crystal & space group & system & functional & remark & result \\
\hline
Cs2Zn2Sb4Te9 & C2/m & - & HSEsol & the crystal is unstable & −ΔE$_{rxn}$ for O$_{2}$ uptake 5.48 eV per molecule \\
Ir$_{2}$AsP$_{3}$ & P2$_{1}$ & - & r2SCAN+rVV10 & the crystal is unstable & −ΔE$_{rxn}$ for O$_{2}$ uptake 5.15 eV per molecule \\
MoSeS & P-3m1 & - & r2SCAN+rVV10 & the crystal is unstable & −ΔE$_{rxn}$ for O$_{2}$ uptake 4.30 eV per molecule \\
ZnTiN2 & P-4m2 & - & DFT (r2SCAN) & the crystal is unstable & −ΔE$_{rxn}$ for O$_{2}$ uptake 6.10 eV per molecule \\
InNaSe$_{2}$ & R-3m & - & r2SCAN+rVV10 & - & −ΔE$_{rxn}$ for O$_{2}$ uptake 3.70 eV per molecule; O$_{2}$ mass uptake (step 1) 16.2 % \\
InMg$_{2}$CuSe$_{4}$ & Cm & - & r2SCAN+rVV10 & the crystal is unstable & −ΔE$_{rxn}$ for O$_{2}$ uptake 7.06 eV per molecule \\
HgP2 & P63/mmc & - & r2SCAN+rVV10 & the crystal is unstable & −ΔE$_{rxn}$ for O$_{2}$ uptake 6.10 eV per molecule \\
ZnRb$_{2}$Sb$_{2}$Te$_{5}$ & Pnma & - & HSEsol & - & −ΔE$_{rxn}$ for O$_{2}$ uptake 4.12 eV per molecule \\
BaSbTe$_{3}$ & P2$_{1}$2$_{1}$2$_{1}$ & - & HSEsol & - & −ΔE$_{rxn}$ for O$_{2}$ uptake 4.41 eV per molecule \\
InMgO$_{2}$ & Pnnm & species: O2 & DFT (r2SCAN) & - & −ΔE$_{rxn}$ for O$_{2}$ uptake 6.13 eV per molecule; O$_{2}$ mass uptake (step 1) 4.7 % \\
TcAs$_{3}$ & Pnma & - & hybrid DFT (HSE06) & - & −ΔE$_{rxn}$ for O$_{2}$ uptake 3.91 eV per molecule; O$_{2}$ mass uptake (step 1) 11.2 % \\
spinel In$_{2}$CdS$_{4}$ & - & - & DFT (r2SCAN) & - & −ΔE$_{rxn}$ for O$_{2}$ uptake 3.84 eV per molecule; O$_{2}$ mass uptake (step 1) 40.8 % \\
In$_{3}$TlS$_{5}$ & P2$_{1}$/m & - & DFT (r2SCAN) & - & −ΔE$_{rxn}$ for O$_{2}$ uptake 3.98 eV per molecule; O$_{2}$ mass uptake (step 1) 18.0 % \\
chalcopyrite CuGaSe2 & I-42d & - & r2SCAN+rVV10 & - & −ΔE$_{rxn}$ for O$_{2}$ uptake 4.76 eV per molecule; O$_{2}$ mass uptake (step 1) 4.1 % \\
BaSb2Te4 & P21/c & - & HSEsol & the crystal is unstable & −ΔE$_{rxn}$ for O$_{2}$ uptake 4.95 eV per molecule \\
Au$_{2}$SeS$_{4}$ & P2$_{1}$/m & - & DFT (r2SCAN) & the crystal is unstable & −ΔE$_{rxn}$ for O$_{2}$ uptake 3.33 eV per molecule \\